{"compound": "ZrTiSe4", "space_group": "P-3m1", "method": "r2SCAN+rVV10", "near-Fermi-level density of states (DOS, window half-width ≈ 0.2 eV) [states/eV per atom]": 0.135}
{"compound": "Sb", "system": "nanosheet", "method": "LDA", "mean in-plane stiffness (2D Young's modulus) [N/m]": 44.17}
{"compound": "Cr2NbN3", "space_group": "Immm", "method": "LAK", "calculated band-gap energy [eV]": 0.00}
{"compound": "PbSnI₆", "space_group": "R3", "system": "uniaxial strain ε = -2.4% along [112̄0]", "method": "GW (G0W0 from PBE)", "calculated E_g^dir [eV]": 1.711}